Calculated properties

Within CCSD(T)//ωB97X-D3(BJ), gas-phase SnBrI2 fragmenting into SnBrI and atomic iodine (remark: not checked against measurements) is found to have a bond dissociation energy at 0 K of 0.87 eV.
electron-impact ion-pair formation from gas-phase RuF5 giving RuF4⁺ and F⁻ was studied in CCSD(T)//ωB97X-D3(BJ) (remark: not checked against measurements; some of this molecule's thresholds have a large triples correction; a ground state's spin is unsure), where its thermochemical threshold energy at 0 K equals 10.89 eV.
wurtzite-structure GaN with 33.3% of its cation sites occupied by Sc ((0001) thin film under -2% biaxial strain, one quasirandom Ga32Sc16N48 supercell, monodomain state) was studied in PBEsol (remark: not checked against measurements), where its elastic constant C11 equals 288 GPa, its elastic constant C12 equals 151 GPa, its elastic constant C13 equals 128 GPa, its elastic constant C33 equals 271 GPa and its elastic constant C44 equals 62 GPa.
the reaction SiCl2OC(CH3)(CHC(CH3)(O))* → SiClOC(CH3)(CHC(CH3)(O))* + Cl* on Ni/Si-terminated NiSi(010) (axes b < a < c) was studied in r²SCAN+rVV10//rev-vdW-DF2 (remark: not checked against measurements), where its reaction energy (each species adsorbed separately) equals -0.96 eV.
Within DD-PBE0, self-trapped holes (peroxide, charge state +2) in amorphous In-Ga-O (In:Ga = 1:2) (on atoms up to a few Å from a valence-band-edge O atom initially bound to Ga at 1.95 Å and to In at 2.14 and 2.23 Å, Fermi energy at the conduction band edge, with respect to the perfect film) (remark: a learned potential made the glass; not checked against measurements, and a related check on crystals missed; one site in one model) is found to have a formation energy (charge +2) of 3.87 eV.
The reaction GeH4(g) → GeH3* + H* (dissociative adsorption) at the two atoms of one dimer (bare Ge and bare Ge) on clean (2×1)-reconstructed Si0.5Ge0.5(001) under −2.0% epitaxial strain, matched to Si (slab model with a 2.36 nm² lateral cell) was studied in HSE06-D3(BJ)//r²SCAN+rVV10 (remark: r2SCAN+rVV10 missed its lab check on barriers; one random arrangement of the alloy), where its activation barrier (from the adsorbed state) equals 0.71 eV, its transition-state energy (relative to the separated reactants) equals 0.26 eV, its reverse barrier equals 2.00 eV and its overall barrier (largest rise from any state to a later one) equals 0.71 eV.
the ionizing electron–C2H3 collision in the gas phase that yields the CH2 cation, a neutral CH fragment and 2 free electrons (parent molecule: vinyl radical) was studied in PBE0-D3(BJ)//ωB97X-D3(BJ) (remark: not checked against measurements), where its thermochemical threshold energy at 0 K equals 17.65 eV.
Within optB88-vdW//rev-vdW-DF2, CH3CCH3 adsorbate on NiSi2(111), Si-terminated (remark: the same calculation in rev-vdW-DF2 missed its lab check) is found to have a formation energy (against CH4(g) and H2(g)) of 2.31 eV.
Within r²SCAN+rVV10, the etch step (*O)SiF3 + CF2(g) → SiF3-CF2-*O (CF2 inserting into the Si-O back bond; once the site has reacted with 1 HF) on a-SiO2 with a surface fluorine concentration of 4.1 at./nm² (at a site with one Si that starts bonded to F at 1.56, F at 1.57, F at 1.57 and O at 1.61 Å, whose 1.61 Å bond breaks, 1.45 nm² cell) (remark: this method missed its lab check on barriers; one patch of a glass that a learned potential made; one site of one small amorphous model; the surface is metastable, as it has a lower form) is found to have an activation barrier (from the adsorbed state) of 0.39 eV, a transition-state energy (relative to the separated reactants) of 0.17 eV, a reverse barrier of 1.27 eV and an overall barrier (largest rise from any state to a later one) of 0.39 eV.
Within optB88-vdW//rev-vdW-DF2, the reaction step from Zn(C2H5)* and RhCl(CO)2* to Zn(C2H5)Cl* and Rh(CO)2* on the Rh(111) facet (remark: the same calculation in rev-vdW-DF2 missed its lab check; no saddle was found on the path; a reactant or product has no intact minimum) is found to have an energy of the proposed path's top above the separately adsorbed reactants of 0.16 eV.
Hf2PdH2 (I4/mmm, tetragonal) (at the r2SCAN equilibrium geometry) was studied in LAK, where its product ρλ of resistivity and mean free path (constant mean free path, along a) equals 8.64 ×10⁻¹⁶ Ω m², its product ρλ of resistivity and mean free path (constant mean free path, along c) equals 8.24 ×10⁻¹⁶ Ω m² and its product ρλ of resistivity and mean free path (constant mean free path, from the conductivity's mean over directions) equals 8.50 ×10⁻¹⁶ Ω m².
A surface Mo atom (bonded to 10 Mo, and to O of the adsorbate; 0.1 Å above the adsorbate-free surface's top heavy atom; one of 2 alike) beside reacted MoOCl4 (split into ClMoO (on Mo) and 3 × Cl (on Mo)) on pristine molybdenum (110) substrate (at a coverage of 0.89/nm²) was studied in r²SCAN+rVV10 (remark: other products may be lower), where its shortest bond length Mo-Mo equals 2.58 Å, its longest bond length Mo-Mo equals 3.20 Å and its bond length Mo-O (to the adsorbate) equals 2.11 Å.
the reaction CH2N* → CH2* + N* on Ni-terminated δ-Ni2Si(100) (axes b < a < c) was studied in rev-vdW-DF2, where its C-N distance in the transition state (breaking bond) equals 1.99 Å, its magnitude of the transition state's imaginary frequency (rigid slab) equals 374 cm-1, its net Bader charge on the adsorbate in the transition state equals -1.76 e and its zero-point correction to the forward barrier equals -0.06 eV.
Within ωB97X-D3(BJ), gaseous Co(SiCl3)⁻ (quartet, anion of: (trichlorosilyl)cobalt) (remark: a ground state's spin is unsure) is found to have a zero-point energy of 0.138 eV, a lowest harmonic wavenumber of 67 cm-1 and a highest harmonic wavenumber of 472 cm-1.
heavily lutetium-doped ZnO (P63mc, 6.25% of the zinc replaced, 2.6×10²¹ dopant atoms/cm³) (periodically doped with neutral impurities, r2SCAN cell parameters from before doping, excluding SOC) was studied in HSE06 on r²SCAN geometries (remark: this method missed its lab check), where its calculated change in the band gap (undoped host with as many electrons in jellium) equals -0.273 eV, its rise of the absorption edge (undoped host with as many electrons in jellium) equals 1.819 eV, its optical effective mass (undoped host with as many electrons in jellium) equals 0.531 m_e and its unscreened plasma energy (undoped host with as many electrons in jellium) equals 2.62 eV.
Within r2SCAN, interstitial F in amorphous In-Zn oxide (In:Zn = 1:1) (charge -1, as a fluoride ion, with F bonded to Zn at 2.06 Å, In at 2.40 Å, In at 2.46 Å) (remark: a learned potential made the glass) is found to have a highest harmonic wavenumber of the defect's atoms, with the host held of 288 cm-1 and a Bader charge of that F of -0.81 e.